Calculated properties

compound & space group & theory & remark & excess enthalpy over a mechanical mixture of I4mm Cs$_2$WOBr$_5$ and I4mm Cs$_2$WOCl$_5$ [meV per atom] \\
\hline
Cs2WOBrCl4 & I4mm & SCAN+rVV10 & doubtful: it includes the strain energy of another functional's geometry & 6.153 \\
Cs$_2$WOBr$_2$Cl$_3$ & No. 42 & AM05 & doubtful: it includes the strain energy of another functional's geometry & 2.004 \\